At the vdW-DF2 level, C2 N1 Se3 Zr6 (C2/m) shows a density of states within about 0.4 eV of the Fermi energy of 0.399 states/eV per atom.
At the GAM level, ScHf2NbCo8 (R3m) shows a density of states within about 0.4 eV of the Fermi energy of 1.377 states/eV per atom.
According to r²SCAN+rVV10, a neutral vacant Nb site (Va_Nb) (next to 12 Nb and 2 V) in Nb-V compound Nb7V (I4/mmm) (32-atom supercell) has a density of states within about 0.4 eV of the Fermi energy of 1.345 states/eV per atom.
According to BEEF-vdW, I substituting for Te in TiCu3Te3Se (R3m) (1 in 12) has a density of states within about 0.4 eV of the Fermi energy of 0.596 states/eV per atom.
According to HSE06, neutral H in an interstitial position (H_i) in Ba2 Cu1 O6 Te1 (I4/mmm) (30-atom supercell) has a density of states within about 0.4 eV of the Fermi energy of 0.070 states/eV per atom, a spin polarisation in the vicinity of the Fermi level of -97.78 %, a net μ_spin per cell of 2 Bohr magnetons and a largest atomic spin magnetic moment of 0.632 Bohr magnetons.
According to HSE06, cubic BaMoO3 has a density of states within about 0.4 eV of the Fermi energy of 0.303 states/eV per atom.
According to optPBE-vdW, nickel hafnium germanide (Ni2HfGe2) (I4/mmm) has a density of states within about 0.4 eV of the Fermi energy of 0.600 states/eV per atom.
According to PBEsol, a neutral vacant O site (Va_O) (next to 1 Hf and 2 Ti) in hafnium titanium vanadium oxide (Hf2TiVO8) (Pmmm) (36-atom supercell) has a density of states within about 0.4 eV of the Fermi energy of 0.345 states/eV per atom, a spin polarisation in the vicinity of the Fermi level of 83.90 %, a net μ_spin per cell of 4.986 Bohr magnetons and a largest atomic spin magnetic moment of 1.222 Bohr magnetons.
According to SOGGA, the Ba-Co-Ga compound BaCoGa6 (P4/mmm) has a density of states within about 0.4 eV of the Fermi energy of 0.522 states/eV per atom.
At the PBEsol level, a neutral Sn-on-La antisite (site 1 of 2) in La8Sn5Te (I-4) (28-atom cell) shows a density of states within about 0.4 eV of the Fermi energy of 0.749 states/eV per atom.
According to PBEsol, a neutral N vacancy (next to 6 Nb) in ZrNb3N4 (P-6m2) (32-atom cell) has a density of states within about 0.4 eV of the Fermi energy of 0.367 states/eV per atom.
According to r²SCAN, a Mg-on-Sc substitution (Mg_Sc) (next to 2 As, 3 P and 1 Sb) in As2 P3 Sb1 Sc6 (P-1) (1/18 substitution) has a density of states within about 0.4 eV of the Fermi energy of 0.166 states/eV per atom.